{"compound": "tetragonal molybdenum antimonide Mo5Sb4", "space_group": "I4/m, no. 87", "method": "MACE-MPA-0 (machine-learned potential)", "remark": "without LO-TO splitting", "maximum zone-center phonon frequency (no LO-TO splitting) [cm⁻¹]": 209}
{"compound": "tetragonal SnCs2Cl5Br", "space_group": "I4mm, no. 107", "method": "DFT-PBEsol", "remark": "without LO-TO splitting", "maximum zone-center phonon frequency (no LO-TO splitting) [cm⁻¹]": 292}
{"compound": "cubic intermetallic TaAgCu4", "space_group": "F-43m, no. 216", "method": "DFT-r2SCAN", "electronic DOS in a window of about ±0.2 eV centered on the Fermi energy [states/eV per atom]": 0.248, "Hill shear modulus [GPa]": 85.41, "Young's modulus (Voigt–Reuss–Hill average) [GPa]": 221.3, "elastic stiffness c11 [GPa]": 276.8, "elastic stiffness c12 [GPa]": 132.5, "elastic stiffness c44 [GPa]": 95.59}
{"compound": "Cr3Pt5", "space_group": "P4/mmm", "method": "PET-OMat-S (machine-learned potential)", "remark": "doubtful: it relaxed to a cell whose proportions differ from the given one's by over 8%", "Hill shear modulus [GPa]": 103.7, "Young's modulus (Voigt–Reuss–Hill average) [GPa]": 268.1, "elastic stiffness c11 [GPa]": 425.2, "elastic stiffness c12 [GPa]": 70.59, "elastic stiffness c13 [GPa]": 159.8, "elastic stiffness c33 [GPa]": 310.3}
{"compound": "ScAlSi2", "space_group": "P-3m1", "method": "DFT-PBEsol", "atomic volume [Å^3/atom]": 17.4}
{"compound": "tetragonal Nb2AuCuAg4Te8", "space_group": "I-4m2, no. 119", "method": "DFT-HSE06", "atomic volume [Å^3/atom]": 32.3}
{"compound": "trigonal iron cobalt germanide Fe2Co3Ge", "space_group": "P-3m1, no. 164", "method": "SevenNet-l3i5 (machine-learned potential)", "remark": "without LO-TO splitting", "maximum zone-center phonon frequency (no LO-TO splitting) [cm⁻¹]": 234}
{"compound": "monoclinic intermetallic FeCo3Pt4Ni6", "space_group": "Pm, no. 6", "method": "DFT-r2SCAN", "electronic DOS in a window of about ±0.4 eV centered on the Fermi energy [states/eV per atom]": 0.934, "spin polarization near the Fermi level [%]": -67.06, "maximum spin magnetic moment on a single atom [Bohr magnetons]": 3.203}
{"compound": "Bi4Ge3O12", "space_group": "I4/mmm", "system": "+4.5% uniaxial strain along [110]", "method": "TASK", "median optical transition energy [eV]": 8.024}
{"compound": "rhombohedral Al2B5N4P3", "space_group": "R3m, no. 160", "method": "rev-vdW-DF2", "electronic DOS in a window of about ±0.4 eV centered on the Fermi energy [states/eV per atom]": 0.116}
{"compound": "cubic intermetallic Mn2CoIn", "space_group": "F-43m, no. 216", "method": "GAM", "remark": "doubtful", "MAE per atom (> 0 for easy axis) [meV/atom]": 0.000, "Ku [MJ/m³]": 0.000, "orbital contribution to the magnetic moment of the most magnetic element [Bohr magnetons]": 0.011}
{"compound": "stannite SnHgCu2Se4", "space_group": "I-42m, no. 121", "system": "+2% biaxial strain parallel to (001), zero out-of-plane strain", "method": "AM05", "calculated bandgap [eV]": 0.00, "measured": "unstrained SnHgCu2Se4 (tetragonal, I-42m): band gap = 0.17 eV"}